- Ti-substituted GaN (P63mc, Ga-site dopant fraction 2.78%, dopant concentration 1.2×10²¹ cm⁻³), periodic array of neutral dopants, at the undoped r2SCAN lattice, site symmetry m, no spin-orbit coupling: TASK on r2SCAN geometries (remark: not checked against measurements; another form is close in energy, and other methods may prefer it; dopant states pin the Fermi level, so the carrier count is an estimate) average position of the lowest majority-spin Ti d state in the conduction band above E_VBM 3.34 eV, lower edge of the lowest majority-spin Ti d band in the conduction band relative to the VBM 3.29 eV, upper band edge of the lowest majority-channel Ti d state in the conduction band relative to the VBM 3.39 eV, occupancy of the lowest majority-spin Ti d resonance in the conduction band 94 %, share on Ti of the lowest majority-spin Ti d level in the conduction band 83 %